Sc3InS6 (R3) | MGGAC | hole effective mass m_h* harmonically averaged over directions: 0.586 m_0
Rb1 Sc1 Se2 (R3m) | PBEsol | hole effective mass m_h* harmonically averaged over directions: 0.448 m_0
tin diselenide (I-42d) | TASK | hole effective mass m_h* harmonically averaged over directions: 0.726 m_0
Ag1 Au1 La2 O4 (P-1), 1 + 1 superlattice | r2SCAN | hole effective mass m_h* harmonically averaged over directions: 0.851 m_0
Ge4 N4 O1 S1 (Cm) | MGGAC (remark: doubtful) | hole effective mass m_h* harmonically averaged over directions: 2.065 m_0
ordered Si0.5Ge0.5S2 (I-4), 1 + 1 superlattice | PBEsol (remark: doubtful) | hole effective mass m_h* harmonically averaged over directions: 1.103 m_0
ordered Zr0.5Ti0.5SeHBr (R3m), 2 + 2 superlattice | r²SCAN+D3(BJ) | hole effective mass m_h* harmonically averaged over directions: 1.448 m_0
Ag1 Cu1 N4 P2 (P222_1), 2 + 2 superlattice | PBEsol (remark: doubtful) | hole effective mass m_h* harmonically averaged over directions: 3.002 m_0